Compound; Space group; Theory; Wavenumber of the lowest-lying optical phonon at the Brillouin zone centre (negative if imaginary) [cm-1]
tetragonal Al₄CoRh; P4/mmm, No. 123; LDA; 146.7